Simulation summary

Formula	Symmetry	System	Functional	Seebeck coefficient at 300 K (doping 1e+18 per cm³) [μV/K]	Seebeck coefficient at 300 K (doping 1e+19 per cm³) [μV/K]	Seebeck coefficient at 300 K (doping 1e+20 per cm³) [μV/K]	Seebeck coefficient at 300 K (doping 1e+21 per cm³) [μV/K]
SrZr(BO3)2	R-3	electrons	r2SCAN with spin–orbit coupling	-696	-498	-304	-130